DFT results

Within r2SCAN meta-GGA, CaZn2PI3 (Pm) is found to have a mean distance from the I site to its first shell of neighbours of 2.986 Å.
Within r²SCAN+rVV10, MoO2I2 (C2/c) is found to have a mean distance from the I site to its first shell of neighbours of 2.706 Å.
Within GGA-PBEsol, monoclinic Ca4PI5 (C2/m) is found to have a mean distance from the I site to its first shell of neighbours of 3.160 Å.